DFT results

MgZn2S2Te in P3m1, trigonal; DFT (r2SCAN); lowest optical phonon at the zone centre (negative if imaginary) 48.42 cm⁻¹; mean lattice thermal conductivity at 300 K 9.174 W/(m K); lattice thermal conductivity across the c axis at 300 K 10.18 W/(m K); lattice thermal conductivity along the c axis at 300 K 7.162 W/(m K); mean lattice thermal conductivity at 300 K with a single isotope of each element 9.499 W/(m K)
InAl2N3 in Imm2, orthorhombic, +3.6% biaxial strain parallel to (001); DFT-PBEsol; lowest optical phonon at the zone centre (negative if imaginary) 175.1 cm⁻¹; mean lattice thermal conductivity at 300 K 65.19 W/(m K); mean lattice thermal conductivity at 300 K with a single isotope of each element 65.44 W/(m K)
LaInSe3 in Pnma, on the lattice of LaLuSe3; DFT-PBEsol; lowest optical phonon at the zone centre (negative if imaginary) 28.34 cm⁻¹
BiNO2F6 in Cmmm, orthorhombic, at 1.5 gigapascals; r2SCAN+D3(BJ); lowest optical phonon at the zone centre (negative if imaginary) -45.70 cm⁻¹
MgTiIrIn in F-43m, cubic; DFT (LDA); lowest optical phonon at the zone centre (negative if imaginary) 146.9 cm⁻¹
Rb2AgAuTe2 in P-6m2, hexagonal, using the K2AgAuTe2 cell parameters; DFT (r2SCAN); lowest optical phonon at the zone centre (negative if imaginary) 40.62 cm⁻¹
MgPtCuSn in F-43m; hybrid DFT (HSE06); lowest optical phonon at the zone centre (negative if imaginary) 74.38 cm⁻¹
Ge2InSbSe5 in R3m, rhombohedral; r2SCAN+rVV10 (remark: doubtful: differences from other cells or methods may come from unequal k-meshes, smearings or other settings); lowest optical phonon at the zone centre (negative if imaginary) 24.15 cm⁻¹
MgZn3Se2Te2 in P3m1, trigonal, (0001) biaxial strain, ε∥ = -3.6%, ε⊥ = 0; SevenNet-0 (machine-learned potential); lowest optical phonon at the zone centre (negative if imaginary) 19.91 cm⁻¹
Sc2CH2 in P-3m1, +0.5% biaxial strain in the (0001) plane; DFT-PBEsol; lowest optical phonon at the zone centre (negative if imaginary) 218.9 cm⁻¹
HfMoPt4 in Pmmm, orthorhombic; DFT (r2SCAN); lowest optical phonon at the zone centre (negative if imaginary) 73.16 cm⁻¹
RaP2O6 in P-31m; r2SCAN+D3(BJ); lowest optical phonon at the zone centre (negative if imaginary) 90.79 cm⁻¹; mean electronic relative permittivity 3.120; long-wavelength refractive index (mean over directions) 1.766; birefringence (extraordinary less ordinary index) 0.010